- amorphous SiO2 with 4.1 OH per 100 Å² of surface, reaction [CHO2]* + Ru(tmm)(CO)3 → [CHO2]Ru(tmm)(CO)2* + CO (Ru(tmm)(CO)3 = tricarbonyl(trimethylenemethane)ruthenium) at a full inhibitor layer of HCOOH (bound by HCOOH + OH* → CHO2* + H2O; 4.1 per nm²), A = 1.45 nm² per cell: HSE06-D3(BJ)//r²SCAN+rVV10 (remark: not checked against measurements; an unconfirmed saddle; one patch of a glass that a learned potential made; the slab has a lower form) transition-state energy referenced to the reactants at infinite separation 1.44 eV, Ea from the adsorbed state 2.03 eV
- bare Ru(0001) slab, reaction Hf(NMe2)4 → Hf(NMe2)3* + NMe2* (Hf(NMe2)4 = tetrakis(dimethylamido)hafnium) at a full inhibitor layer of butylphosphonic acid (bound by BuPO3H2 → PC4H10O3* + ½ H2; 5.7 per nm²), less one molecule per cell,, A = 1.57 nm² per cell: optB88-vdW//r²SCAN+rVV10 (remark: not checked against measurements; a surface atom is drawn up, over an unknown barrier; from a constrained structure, not a true saddle; the reference layer relaxed to a lower form) transition-state energy referenced to the reactants at infinite separation 5.58 eV, Ea from the adsorbed state 6.43 eV, increase in TS energy caused by the inhibitor, relative to the uninhibited surface, each at its best site 8.14 eV
- bare Mo(110) slab, reaction [C6H12BO2]* + MoCl5 → Cl* + [C6H12BO2]MoCl4* at a full inhibitor layer of pinacolborane (bound by HBpin → BC6H12O2* + ½ H2; 2.6 per nm²), A = 1.54 nm² per cell: optB88-vdW//r²SCAN+rVV10 (remark: not checked against measurements; from a constrained structure, not a true saddle) transition-state energy referenced to the reactants at infinite separation 1.72 eV
- amorphous Si3N4 with 4.3 NH2 and 4.3 NH per nm², reaction N-H* + MoOF4 → N-MoOF3* + HF at a full inhibitor layer of acetylacetone (enol) (bound by Hacac + NH2* → C5H7O2* + NH3; 3.4 per nm²), less one molecule per cell,, 1.16 nm² cell: rev-vdW-DF2//r²SCAN+rVV10 (remark: not checked against measurements; its edge-sharing tetrahedra may be unusually reactive; one patch of a glass that a learned potential made; the slab has a lower form) transition-state energy referenced to the reactants at infinite separation 0.75 eV, Ea from the adsorbed state 1.82 eV, increase in TS energy caused by the inhibitor, relative to the uninhibited surface, each at its best site 1.34 eV, ΔE, separated reactants → separated products 0.10 eV